DFT results

crystal & symmetry & functional & D(E) averaged from about 0.4 eV below to about 0.4 eV above E$_F$ [states/eV per atom] \\
\hline
SnGe14C & P3m1 & HSE06 & 0.047 \\
AlB2-type TiB$_2$ & P6/mmm, hexagonal & rev-vdW-DF2 & 0.145 \\